Simulation summary

Crystal & Case & Method & Remark & Result \\
\hline
B/Ta co-substituted anatase TiO₂ with 1 B and 1 Ta on the Ti sublattice per 16 f.u. & minimum-energy configuration among those examined, symmetry P1, at zero applied stress & GGA-PBEsol & not checked against measurements & minimum Γ-point optical phonon wavenumber (48-atom cell, without LO/TO splitting) 65 1/cm; highest optical phonon frequency at q = 0 (48-atom cell, no non-analytical correction) 1286 1/cm \\
Zn/La co-doped SrZrO₃ perovskite (1 Zn replacing Zr and 2 La replacing Sr per 8 f.u.) & minimum-energy configuration among those examined, symmetry P1, at zero applied stress & GGA-PBEsol & not checked against measurements & minimum Γ-point optical phonon wavenumber (40-atom cell, without LO/TO splitting) 59 1/cm; highest optical phonon frequency at q = 0 (40-atom cell, no non-analytical correction) 760 1/cm \\